Computed values

We ran vdW-DF-cx on a neutral oxygen vacancy (next to 2 Ti) in PbTi2Ba3O9 (No. 164) (30-atom cell, μi = μi(pure element)) (remark: doubtful: it includes the strain energy of another functional's geometry) and found that its defect formation energy is 1.82 eV.
We ran EV93 on the ZnCa2O3 (110) surface (No. 36) (d_slab = 11.2 Å) (remark: doubtful: the cells may differ in a second way, such as a distortion that only some of them made, so their differences needn't come from the stated change) and found that its calculated band gap is 1.43 eV.